First-principles data

Within HSE06 (relaxed in HSE06), fluorine substituting for oxygen in amorphous gallium zinc oxide with Ga:Zn = 1:1 (where the host O had one 1.79 Å bond to Ga and two bonds to Zn of 1.90 and 1.95 Å) (remark: a learned potential made the glass; not checked against measurements; one site in one model; includes a lasting rearrangement of the glass) is found to have a transition level below conduction band (+1/-1) of -0.31 eV. Within r²SCAN, the (22-41) twin boundary in WC-type WC is found to have a radius of the largest interstitial hole, to the nearest nucleus of 2.08 Å. An In atom (bonded to 6 O at 2.11 to 2.36 Å) in amorphous multicomponent oxide with In, Ga and Zn cations in a mole ratio of 1:3:6 (undefected host, quenched structure no. 4) was studied in LAK on r2SCAN geometries (remark: such values missed their lab check, which had only other elements; a learned potential made the glass), where its quadrupole coupling C_Q of ¹¹⁵In equals 164 MHz. the reaction CH3N(C)CH2CHNC* → CH3N(C)CH2CH* + CN* on Al/Co-terminated CoAl(110) was studied in rev-vdW-DF2 (remark: this method missed its lab check), where its activation barrier from the adsorbed reactant equals 0.88 eV. the reaction Ru(cyclo[C(CH(CH3)2)CHCHC(CH2)CHCH])(chd)* → Ru(chd)* + cyclo[C(CH(CH3)2)CHCHC(CH2)CHCH]* on Ru(0001) (chd: 1,3-cyclohexadiene) was studied in RPBE//rev-vdW-DF2 (remark: this method puts whole depositions too far uphill), where its reaction energy (each species adsorbed separately) equals -1.02 eV. An O atom (bonded to 1 Ga and 2 Zn; 3.04 Å from the defect) at an O vacancy (charge +2; the missing O was bonded to 1 In and 3 Zn; nearest metals Zn at 2.2 Å, In at 2.2 Å, Zn at 2.4 Å, Zn at 2.5 Å and Zn at 3.3 Å) in amorphous InGaZnO4 was studied in r²SCAN (remark: such values missed their lab check; a learned potential made the glass), where its quadrupole coupling C_Q of ¹⁷O equals 4.79 MHz and its field-gradient asymmetry η equals 0.89. Within r²SCAN, the Frank partial at the edge of a vacancy-type faulted loop in carborundum (SiC) in P6_3mc, #186 (4H, Burgers vector b = 1/4[0001], dislocation line ∥ ⟨11-20⟩, (0001) fault plane, most stable core found, periodic dipole array, core–core distance 16 Å) (remark: not checked against measurements) is found to have a smallest bond angle (at the C core) of 91 degrees, a largest bond angle (at the C core) of 130 degrees, a lowest change in an atom's Voronoi volume from the bulk (at the C core) of -14.0 % and a highest change in an atom's Voronoi volume from the bulk (at the C core) of 12.5 %. Within r2SCAN + a Boltzmann size-effect model, Ca2MgPd2 in Immm, #71 ((010) surface orientation, [100] transport direction, no grain boundaries, purely diffuse surface scattering) (remark: not checked against measurements; its bulk resistivity comes from a calculation that missed its lab check) is found to have a thin-film resistivity at 295 K (5 nm thick) of 16.7 μΩ cm, a thin-film resistivity at 295 K (10 nm thick) of 11.6 μΩ cm and a thin-film resistivity at 295 K (20 nm thick) of 8.83 μΩ cm. Within CCSD(T)//PBE0-D3(BJ), the gas-phase reaction Al(CH3O)Cl2 → AlHCl2 + HCHO (remark: the same calculation in ωB97M-V missed its lab check on main-group barriers; the saddle lies below the separated products) is found to have an activation enthalpy at 298 K (one step) of 185.1 kJ/mol. Within LAK + Boltzmann transport, Al-terminated CsCl-type NiAl(111) with one adsorbed Cl atom per cell (128 Å² surface cell) (remark: the same calculation in r2SCAN missed its lab check on pure metals) is found to have a diffuseness 1 - p of electron scattering (share of drift momentum lost, 0 if specular) of 0.741, an added resistivity times thickness per surface of a thick film of 11.75 μΩ cm nm, a diffuse-scattering cross-section per defect of -4.8 Å² and a rise in resistivity times thickness over the clean surface's, scaled to one defect per nm² of -0.77 μΩ cm nm. the AlCl3/monoclinic ZrO2(-111) adsorption system, bare surface (adsorbed as the whole molecule, 0.75 per square nanometre) was studied in r2SCAN+rVV10 (remark: at best metastable, as a reacted form is lower in r2SCAN+rVV10), where its shortest bond from adsorbate Cl to surface Zr equals 2.79 Å, its shortest bond from adsorbate Al to surface O equals 1.74 Å and its largest change in Al-Cl bond length on adsorption equals 0.138 Å. Within PBEsol, a 4-atom iridium nucleus on the surface of monolayer WSe2 (lowest total energy among the structures sampled, no cluster-surface reaction) (remark: the same calculation in r2SCAN+rVV10 missed its lab check; rests on an intact structure that is metastable against reacting with the surface) is found to have an energy to split into adsorbed clusters of 2 and 2 atoms of 3.75 eV. AlN (wurtzite) (biaxially strained (+1%) (0001) film, monodomain state) was studied in r2SCAN+rVV10 (remark: not checked against measurements), where its piezoelectric constant e33 equals 1.69 C/m², its piezoelectric constant e31 equals -0.54 C/m², its piezoelectric constant e15 equals -0.25 C/m² and its piezoelectric constant e31,f of a clamped film equals -1.05 C/m². One CO2 molecule in organosilicate glass (SiCOH) with 25% of its bridges as Si-CH2-Si (Si32C16O48H32 model) was studied in r2SCAN on r2SCAN+rVV10 geometries (remark: not checked against measurements; the glass is a bond-switching model; in some cells a lower path may be missing), where its barrier to permeation (highest point of the easiest path through the glass, relative to the free gas, median over 5 cells) equals 0.68 eV and its barrier to diffusion (highest point of the easiest path through the glass, relative to the lowest site, median over 5 cells) equals 0.84 eV. Within RPBE//r2SCAN+rVV10, the ligand transfer F* + SiCl4 → Cl* + SiFCl3, which hands Cl to a top Al atom (originally bonded to 2 O and 2 F) on amorphous Al2O3 with 7.2 F/nm² (surface area of 1.11 nm² per cell) (remark: not checked against measurements; one patch of a glass that a learned potential made; the surface is metastable, as it has a lower form) is found to have an adsorption energy before reaction (negative if bound) of 0.21 eV, a reaction energy (from the separated reactants to the separated products) of -0.17 eV, a reaction energy (from the separated reactants to the adsorbed products, before desorption) of 0.14 eV and a desorption energy of the gaseous product of -0.32 eV. Within r2SCAN ΔSCF on r2SCAN+rVV10 geometries, an F atom (bonded to N of the surface) of reacted ClF3 (split into ClF2 (with no bond to the surface) and F (on N)) on NH2- and NH-covered beta-phase Si3N4(0001) (6.0 and 6.0 per nm², respectively) (adsorption density 0.67 nm⁻²) (remark: its lab check passed, but had no case like this; other products may be lower; less sure, as electrons probably drifted into a level that the hole pulls down) is found to have a core-level F 1s binding energy (from the vacuum level of the adsorbate-free surface, calibrated to one measured line) of 690.77 eV.